DFT results

According to r²SCAN+rVV10, orthorhombic Tl₂InAt₃ (space group Immm, #71) has a formation enthalpy of -0.49 eV atom⁻¹.
According to r²SCAN+rVV10, orthorhombic Ca₂Cu (space group Pnma, #62) (remark: metallic, and in good metals electrons carry most of the heat) has an electronic thermal conductivity at 300 K from the Wiedemann–Franz law (r2SCAN) of 44 W/(m K), a B/G of 2.07, a longitudinal sound velocity of 4.00 km s⁻¹, a transverse elastic wave velocity vt of 2.17 km s⁻¹, a Debye velocity of 2.42 km s⁻¹, a Debye temperature of 232 K and a minimum phonon thermal conductivity of 0.48 W/(m K).
According to DFT-r2SCAN, ZrCoIn (space group P-62m) has a ρλ product along the least favorable axis of 37.3 ×10⁻¹⁶ Ω m² and a transport spin polarization of 11 %.
According to DFT-r2SCAN, Ca4LaO(BO3)3 (space group Cm) has a mean Bader charge on calcium atoms of 1.62 e, a mean Bader charge on lanthanum atoms of 2.17 e, a mean Bader charge on boron atoms of 2.40 e and a mean Bader charge on oxygen atoms of -1.58 e.
According to r²SCAN+rVV10, NaMgInBr6 (space group P-31c) has a calculated electronic band gap of 3.21 eV.
According to r²SCAN+U, perovskite CdVO₃ has a mean Bader charge on cadmium atoms of 1.37 e, a mean Bader charge on vanadium atoms of 2.22 e and a mean Bader charge on oxygen atoms of -1.20 e.
According to DFT-r2SCAN, cubic UCu₅ (space group F4̄3m, #216) has a density ρ of 10.7 g/cm3. Measurements on it find a density of 10.61 g/cm³ (face-centered cubic).
At the r²SCAN+rVV10 level, VHTe2 (space group R3m) shows an ab-plane effective electron mass of 0.68 m_e and an effective electron mass in the c direction of 1.0 m_e.